Computed values

According to HSE06, the (110) surface of ZnHfN2 (I-42d) (6.6 Å film) has a mean distance to the nearest neighbour of 1.987 Å, a distance between the film's outermost nuclei of 5.160 Å and a shortest distance between two atoms of 1.925 Å.
At the optB88-vdW level, C-site B (next to 5 Hf and 1 Zr) in Hf3ZrC2N2 (No. 99) (site fraction 1/8) (remark: doubtful: it includes the strain energy of another functional's geometry) shows a substitution energy of 1.1 eV.
According to PET-OMAD-S (machine-learned potential), Ba3SrSe3Te (Immm) has a formation energy of -1.9 eV per atom.
According to PBEsol, Ti substituting for Yb in YbCo2 (Fd-3m) (12.5% Ti) (remark: doubtful) has a lattice constant a of 6.831 Å and a mean distance from the doped site to its 16 nearest neighbours of 2.810 Å.
According to HSE06, the (10-10) facet of Pb6STe5 (No. 164) (thickness t = 3.9 Å) has a surface energy of 0.4 J/m².
According to HSE06, YScCSe (No. 186) has a calculated smallest direct gap of 1.220 eV.
At the HSE06 level, SrGe2Br6 (No. 12) shows a calculated band gap of 3.3 eV.
According to rev-vdW-DF2, the (0 1 0) facet of Al2Te3 (No. 9) (thickness t = 6.3 Å) (remark: doubtful: it includes the strain energy of another functional's geometry) has a surface energy of 0.4 J/m².
At the HSE06 level, the (1 0 0) facet of ordered GaAs0.6Sb0.4 (No. 119) (thickness t = 4.1 Å) shows a surface energy of 0.5 J/m².
At the r2SCAN level, the (010) surface of Y6BiSe5 (C2/m) (18.4 Å film) shows a density of states within about 0.2 eV of the Fermi level of 0.438 states/eV per atom.
According to MS1, Sc-site Hf (site 2 of 3) in YSc5N6 (No. 123) (site fraction 1/20) (remark: doubtful: it includes the strain energy of another functional's geometry) has a substitution energy of -0.4 eV.
According to HSE06, the (11-20) facet of BaIrGeO6 (No. 149) (thickness t = 10.2 Å) (remark: not the ground state) has a largest spin moment on one atom of 1.341 μB.
According to HSEsol, the (1 0 1) facet of VMo4GeSi2 (No. 140) (thickness t = 8.6 Å) (remark: doubtful: it includes the strain energy of another functional's geometry) has a surface energy of 2.5 J/m².
At the r2SCAN level, the (1 1 0) facet of fluorite-type PtSn2 (thickness t = 4.6 Å) (remark: doubtful) shows a work function of 4.5 eV.
At the PBEsol level, CaRh2GaSi (No. 129) shows an elastic constant C33 of 189.9 GPa, an elastic constant C44 of 45.51 GPa, a Poisson's ratio (Hill average) of 0.342, a longitudinal speed of sound in a polycrystal of 5.416 km/s, a transverse speed of sound in a polycrystal of 2.652 km/s and an elastic Debye temperature of 345.9 K.
At the HSE06+D3(BJ) level, a neutral Li interstitial in LiOH (No. 129) (48-atom host supercell, chemical potentials taken from the elemental phases) (remark: doubtful: it includes the strain energy of another functional's geometry) shows a formation energy of 1.1 eV.